Computed values

We ran Tersoff (force field) on GeSi<sub>3</sub> [R3m, No. 160] (+1.5% biaxial strain in the (0001) plane, other dimensions held) and found that its strain energy E<sub>s</sub> is 6.461 meV/atom and its mean in-plane normal stress in the tension-positive convention is 3.239 GPa.